{"compound": "amorphous InGaZnO4 (cooled at 3 K/ps)", "system": "Zn atom (bonded to 4 O at 1.87 to 2.14 Å), defect-free, quenched sample 4", "method": "r²SCAN", "remark": "such values missed their lab check; a learned potential made the glass", "⁶⁷Zn quadrupole coupling C_Q (eQV_zz/h) [MHz]": -24.9, "EFG tensor asymmetry": 0.47}